Simulation summary

- Ta₂Pb₂CS₂ [R3̄m]: rev-vdW-DF2 net magnetic moment 0.00 μB per atom
- PdPt₃Th₂Se₈ [P1̄]: r2SCAN+rVV10 net magnetic moment 0.00 μB per atom
- Rb₄Pt₃S₅ [R3c]: r2SCAN meta-GGA net magnetic moment 0.00 μB per atom
- SrMg₃Al₂Si₂O₁₀F₂ [C2]: HSE06 hybrid DFT net magnetic moment 0.00 μB per atom
- L12 Pt₃Ga: r2SCAN meta-GGA net magnetic moment 0.00 μB per atom
- NaPb₂IO₆ [Pa3̄]: r2SCAN meta-GGA net magnetic moment 0.00 μB per atom
- Pd₃CuZn₂ [P4/mmm]: r2SCAN meta-GGA net magnetic moment 0.00 μB per atom
- Cs₂NaS [P6₃/mmc]: vdW-DF3-opt2 net magnetic moment 0.00 μB per atom
- RbZr2N3 [P-3m1]: HSE06 hybrid DFT net magnetic moment 0.00 μB per atom
- CaIn₂Te₃ [P3̄m1]: r2SCAN+rVV10 net magnetic moment 0.00 μB per atom
- Ca₄TlPb₃ [Cmmm]: r2SCAN meta-GGA net magnetic moment 0.00 μB per atom
- SrCaAgInAs2H2 [Pmna]: r2SCAN meta-GGA net magnetic moment 0.00 μB per atom
- NaFe2As2 [I4/mmm]: r2SCAN meta-GGA net magnetic moment 0.00 μB per atom
- GeSbSe [Cmm2]: r2SCAN+rVV10 net magnetic moment 0.00 μB per atom
- NaTaO₂ [P2₁/m]: r2SCAN meta-GGA net magnetic moment 0.00 μB per atom
- Y₂Ni₂O₇ [Fd3̄m]: HSEsol net magnetic moment 0.00 μB per atom